Calculations on vacancy-ordered double perovskite Cs2TeCl6 (Fm-3m) (-1.6% uniaxial strain along [110]) with DFT-HSE06 yield a calculated minimum direct energy gap of 3.715 eV.